{"compound": "a-Al2O3 (7.2 OH/nm²)", "system": "reaction WCl5 → WCl4* + Cl*, cell footprint 1.11 nm²", "method": "HSE06-D3(BJ)//r2SCAN+rVV10", "remark": "not checked against measurements; one patch of a glass that a learned potential made; other bonds change too; the product is barely a minimum; the slab has a lower form", "ΔE_rxn (separated reactants → adsorbed products) [eV]": -2.06}
{"compound": "step SiCH3(ad) + H(ad) → CH4(ad) + Si(ad) on the Si termination of PtSi(011) in the b < a < c cell setting", "method": "rev-vdW-DF2", "remark": "this method missed its lab check", "E_TS − E_IS, with the reactants adsorbed separately as the initial state [eV]": 2.00}
{"compound": "interfacial B in the Rh(111)/N-TaN(0001) coincidence interface (N-terminated TaN, WC structure type)", "system": "most stable site, solute coverage 1 atom per 1.00 nm², 16:13 coincidence cell, 13.9° rotation, TaN strained 1.5% and 1.5%", "method": "r2SCAN meta-GGA", "remark": "an idealized interface, with no sites tried inside the TaN", "r_min(B–Rh) measured from the solute [Å]": 2.03, "Bader charge of the boron solute [e]": 0.34, "Voronoi cell volume of the B solute [Å^3]": 8.4}
{"compound": "bare C54-phase TiSi2(001)", "system": "reaction Ru(dmpd)2 → C14H21Ru* + H* (by C-H scission; Ru(dmpd)2 = bis(2,4-dimethylpentadienyl)ruthenium), cell footprint 1.57 nm²", "method": "optB88-vdW//r2SCAN+rVV10", "remark": "r2SCAN+rVV10 missed its lab check on barriers; a higher saddle may lie on the way; other bonds change too; the slab has a lower form", "saddle-point energy relative to the isolated reactants [eV]": -2.26}
{"compound": "interstitial H near the interface of amorphous Al2O3 on amorphous SiO2", "system": "5.1 Å into the amorphous SiO2 from interface 1, bonded to 1 O at charge +1, bonded to 1 Si at charge -1", "method": "TASK", "remark": "one site in one model; its depth differs with its charge; the same calculation in HSE06 missed its lab check", "U_eff (q = 0) [eV]": -2.80}
{"compound": "amorphous In-Ga-Zn-O (In:Ga:Zn = 5:1:6)", "system": "O atom (of a hydroxyl; neighbours Zn at 2.15 Å (which has 5 O), Zn at 2.20 Å (5 O), In at 2.25 Å (5 O), In at 2.61 Å (6 O); H at 0.998 Å; 1.0 Å from the defect) at interstitial H (charge -1; as a hydroxyl; nearest metals Zn at 2.3 Å, Zn at 2.3 Å, Zn at 2.5 Å, In at 2.6 Å and Ga at 2.7 Å)", "method": "r2SCAN meta-GGA", "remark": "not checked against measurements; a learned potential made the glass; it may ionize in a larger cell; metals trap two of the electrons, and in HSE06 such forms are almost never as stable as charge +1; includes a lasting rearrangement of the glass; without the cell's charged background, about 0.2 eV higher per unit of positive charge; with the core hole its sign may differ", "initial-state O 1s core-level binding energy shift relative to the O average in the defect-free film [eV]": 0.46, "ΔE_B(O 1s, initial state) with respect to the same site in the defect-free cell [eV]": 0.18}
{"compound": "aqueous conversion of [Ta(C2H6O7P2)(OH)3(H2O)] (octahedral, singlet, ligand bound by 2 phosphoryl O, protonated at alcohol O and phosphoryl O ×2) to [Ta(C2H6O7P2)(OH)3(H2O)2] (octahedral, singlet, ligand bound by 1 phosphoryl O, protonated at alcohol O and phosphoryl O ×2)", "system": "balanced by liquid water; ligand, in any protonation state: 1-hydroxyethane-1,1-diphosphonate", "method": "LC-ωPBE-D3(BJ)/SMD//B3LYP-D4 with no outer waters", "remark": "not checked against measurements", "ΔG° at 25 °C [kJ mol⁻¹]": 28.5}
{"compound": "amorphous In-Ga-Zn-O (In:Ga:Zn = 3:1:2)", "system": "O atom (bonded to 2 In and 1 Ga at 1.86 to 2.14 Å), pristine, quenched model 5", "method": "HSE06 on r2SCAN geometries", "remark": "such values missed their lab check; a learned potential made the glass", "¹⁷O quadrupolar coupling constant C_Q [MHz]": 5.90}
{"compound": "gas-phase protolysis Ru(CH3)Cp(CO)2 + CH3OH → Ru(CH3O)Cp(CO)2 + CH4", "method": "PBE0-D3(BJ)//ωB97X-D3(BJ)", "remark": "the same calculation in ωB97M-V missed its lab check on activation energies", "enthalpic barrier at 298 K from infinitely separated reactants along the singlet reaction path [kJ mol⁻¹]": 196.6}
{"compound": "monoclinic gallium oxide", "system": "gallium vacancy (VGa), gallium site having 4 oxygen neighbours, mean distance 1.84 Å, excess of spin-up over spin-down worth 2 μB at charge +1 and 1 μB at charge 0", "method": "DD-r2SCAN", "remark": "the same atoms are lower as another defect; one charge is never the lowest (negative U); the host also self-traps holes; from an extrapolated curve; such barriers missed their lab check, and real ones can be far lower", "ΔE_b for hole capture, q = 0 (classical, from potential energy curves along the configuration coordinate) [eV]": 0.27}
{"compound": "rutile TiO2 with 1 B for Ti and 1 interstitial H in 8 formula units", "system": "lowest arrangement found, stress-free, space group P1, the ideal rutile cell's axes a ≤ b, single domain at 0 K and fixed strain", "method": "GGA-PBEsol", "remark": "the same calculation in r2SCAN+rVV10 missed its lab check; the cell is polar, so this may be a frozen ferroelectric's response; undoped rutile TiO2 comes out much too soft", "ε_r along b between E = −1 and +1 MV/cm": 95.3, "induced polarization ΔP_b at 1 MV/cm (E ∥ b, polarity with the weaker response) [μC/cm²]": 8.34, "volumetric capacitive energy density at 1 MV cm⁻¹ along b, for the field sign giving the smaller induced polarization [J/cm³]": 4.20, "b-axis polarization induced by a 1 MV/cm field of the softer polarity [μC/cm²]": 8.36, "energy stored per unit volume in a 1 MV/cm field along the softer of the ±b directions [J/cm³]": 4.22}
{"compound": "GeSi3", "space_group": "P-4m2", "system": "Na on Si's site, an ordered alloy, on the 2g site with 2 Si + 2 Ge neighbours at a mean 2.38 Å", "method": "G₀W₀@r2SCAN + r2SCAN relaxation energies", "remark": "a charge may not be stable; a doubtful quasiparticle; not converged with the cell's size; not checked against measurements", "(0/2−) defect level above the top of the valence band [eV]": 1.00}